Calculated properties

| crystal | system | method | remark | surface stress f<sub>xx</sub> (x along the 7.08 Å cell edge, tensile > 0) [N/m] | tension-positive surface stress at right angles to the cell's 7.08 Å side [N/m] | shear surface stress along the 7.08 Å cell edge (absolute value) [N/m] |
|---|---|---|---|---|---|---|
| unsupported (111) nanosheet comprising 5 cationic layers of orthorhombic Pbcn-Hf<sub>0.5</sub>Zr<sub>0.5</sub>O<sub>2</sub> | Miller indices referred to a 4.9 × 5.7 × 5.2 Å cell, alternating Hf and Zr planes, under -1.5% biaxial strain, clean surfaces | r2SCAN+rVV10 | not checked against measurements; it may have no barrier to the lower form; only metastable | 6.46 | 5.98 | 3.30 |